{"formula": "amorphous HfO2 with 6.7 OH per nm², then modified (OH replaced by Br: 0.8 per nm²)", "case": "recoil ejection of HfBr from the surface, kick along the outward normal to the group HfBr as a whole, which has 6 Hf-O bonds to the surface and whose Hf lies 2.37 Å below the highest atom, 1.19 nm² cell at 0 K", "xc": "HSE06 on r2SCAN geometries", "remark": "not checked against measurements; a learned potential made the glass", "frozen-atom removal energy (to take neutral HfBr far away with every atom frozen) [eV]": 20.99}
{"formula": "initially bare Mo(100), then modified (added F: 10.1 per nm²)", "case": "recoil ejection of Mo from the surface, kick along the outward normal to the Mo atom, which has 9 Mo-Mo and 2 Mo-F bonds to the surface and lies 1.43 Å below the highest atom, 0.79 nm² cell at 0 K", "xc": "DFT (r2SCAN)", "remark": "this method missed its lab check on differences between elements' cohesive energies", "frozen-atom removal energy (to take neutral Mo far away with every atom frozen) [eV]": 8.07}